Computed values

rev-vdW-DF2 run on Sr5Au2Ga in Fmmm, Hg substituting for Ga, 1 in 4 finished: density of states within about 0.4 eV of the Fermi level = 0.751 states/eV per atom
PBEsol run on Y4Ni2SnGe4 in P-1, no. 2, Ga_Ge (8-fold site), 1-in-12 replacement finished: substitution energy = 0.2 eV
r2SCAN+rVV10 run on Y2NiAl8 in P4/mmm, neutral Y vacancy, 33-atom cell finished: density of states within about 0.4 eV of the Fermi level = 0.292 states/eV per atom
HSE06 run on Zr2PdNi3In2 in P-4m2, no. 115, neutral Zr_In, 32-atom supercell, referenced to the pure elements (remark: doubtful: it includes the strain energy of another functional's geometry) finished: defect formation energy = 0.5 eV
HSE06 run on Ti4CoGe3 in I4/mcm, (101) surface, 8.8 Å film finished: density of states within about 0.2 eV of the Fermi level = 0.510 states/eV per atom
PBEsol run on (101) Sc3Ru2Al surface in P4/mmm, no. 123, 12.3 Å thin film finished: work function = 3.8 eV
LDA run on Hf3Sn2S5Se5 in P3m1, no. 156 finished: theoretical widest gap near the Fermi level = 0.230 eV, theoretical gap between filled and empty levels = 0.230 eV
HSEsol run on PdTe5 in P2/m finished: density of states within about 0.4 eV of the Fermi level = 0.319 states/eV per atom
LDA run on (010) Ga2V2O7 surface in C2/m, no. 12, 4.3 Å thin film finished: net moment = 0.2 μB/atom
r²SCAN run on Y2FeZnC in P4/mmm, no. 123 finished: lattice constant a = 4.956 Å, lattice constant c = 3.635 Å
HSE06+D3(BJ) run on InGa3Se2S2 in P-3m1, Al substituting for Ga (next to 1 Ga and 3 Se), 1 in 18 finished: substitution energy = -0.3 eV
PBEsol+U run on Cu2ZnSnS4 in I-4, Bi substituting for Zn, 1 in 4 finished: theoretical widest gap near the Fermi level = 0.480 eV, theoretical gap between filled and empty levels = 0.000 eV
HSE06 run on Ru3CuAl4 in P4/mmm, no. 123, neutral Va_Ru (site 1 of 3), 32 atoms per supercell finished: density of states within about 0.4 eV of the Fermi level = 0.285 states/eV per atom
HSE06 run on Ti2NbAl3 in Cmmm, no. 65, neutral Ti_Nb, 36 atoms per supercell finished: density of states within about 0.4 eV of the Fermi level = 0.483 states/eV per atom
PBEsol run on Nb3O2N in P4/mmm, no. 123 finished: volume = 12 Å³/atom
PBEsol run on Sc2In2GaN5 in Immm, no. 71 finished: energy of formation = -0.7 eV/atom
HSE06 run on Ti7TaC4 in R3m, no. 160, Zr_Ta, 1-in-4 replacement finished: density of states within about 0.4 eV of the Fermi level = 0.307 states/eV per atom
PBEsol run on RuCuSn4 in Fmmm, no. 69 finished: density of states within about 0.4 eV of the Fermi level = 0.385 states/eV per atom
r²SCAN run on Hf2AlN in R-3m, (11-20) surface, 7.9 Å film finished: density of states within about 0.2 eV of the Fermi level = 0.477 states/eV per atom
r²SCAN run on HfTa2Nb2C5 in C2/m, no. 12 finished: lattice constant a = 10.06 Å, lattice constant b = 4.503 Å, lattice constant c = 7.116 Å
HSE06 run on double perovskite Ba2YOsO6 (remark: not the ground state; doubtful: it includes the strain energy of another functional's geometry) finished: energy of formation = -2.6 eV/atom
SevenNet-l3i5 (machine-learned potential) run on YCo3Cu2 in P6/mmm, no. 191, neutral Va_Y, 36-atom supercell, referenced to the pure elements finished: defect formation energy = 3.7 eV
r2SCAN+rVV10 run on Y3Rh2NiIn3 in P31m, no. 157 finished: density of states within about 0.4 eV of the Fermi level = 0.611 states/eV per atom
PBEsol run on LiHfPtAl in F-43m, no. 216, Ge_Al, 1-in-8 replacement finished: lattice constant a = 6.269 Å, mean distance from the doped site to its 8 nearest neighbours = 2.731 Å, change in volume per atom = 0.288 %